r²SCAN+U and HSE06 predicts that WO$_2$F [#15] has a highest infrared-active longitudinal optical mode frequency of 821 1/cm.